Calculated properties

| formula | space group | system | functional | result | lab value |
|---|---|---|---|---|---|
| CaHF | P4/nmm | - | HSE06+BSE | binding energy of the lowest direct exciton 0.865 eV; refractive index at 589 nm with excitons 1.846 | - |
| GeH4 | I-43m | - | HSE06+BSE | binding energy of the lowest direct exciton 1.576 eV; energy of the lowest bright exciton 6.022 eV; onset of strong absorption (10 per μm) 5.771 eV; reflectance at 589 nm 7.069 %; refractive index at 589 nm 1.724 | - |
| polar orthorhombic ZrO₂ | - | ε_biax = -1.5% in the (010) plane | HSE06+BSE | binding energy of the lowest direct exciton 0.517 eV; energy of the lowest bright exciton 5.253 eV; refractive index at 589 nm with excitons 2.344 | unstrained ZrO2 (phase not stated): refractive index = 2.1 (at 633 nm) |
| BaTa₂O₆ | C2/m | - | HSE06+BSE | binding energy of the lowest direct exciton 1.042 eV; energy of the lowest bright exciton 5.086 eV; refractive index at 589 nm with excitons 2.029 | - |